{"formula": "SiO2(101) (α-cristobalite, single SiOH: 4.9 nm⁻²)", "case": "Fe atom (in C4FeO4; bonded to 4 C, and to O of the surface) of the adsorbed product of the step Fe(CO)5 → Fe(CO)4* + CO, adsorbed at an areal density of 0.61/nm²", "xc": "r2SCAN ΔSCF on r2SCAN+rVV10 geometries", "remark": "its lab check passed, but had no case like this; its calibration, in a metal, may not carry over; the product may have lower forms; less sure, as electrons probably drifted into a level that the hole pulls down; less sure for a transition metal in a compound", "Fe 2p3/2 BE (vs. E_vac of the adsorbate-free surface, one-point calibration to experiment) [eV]": 714.69}